DFT results

2H-MoS2, hydrogen-niobium pair (H(i)–Nb(Mo)), 2H polytype, at the measured lattice, charge 0, atom: Nb with 6 S at 2.42 to 2.46 Å, part of the defect
functional: PBEsol ΔSCF on r²SCAN geometries
remark: such values missed their lab check, which had only other elements
ΔE_B(Nb 3d) relative to Nb_Mo (q = -1): 0.49 eV

m-HfO2, scandium-niobium pair (Sc(Hf)–Nb(Hf)), charge 0, atom: Nb with 7 O at 1.88 to 2.28 Å, part of the defect
functional: PBEsol ΔSCF on r²SCAN geometries
remark: such values missed their lab check, which had only other elements
ΔE_B(Nb 3d) relative to Nb_Hf (q = +1): -0.26 eV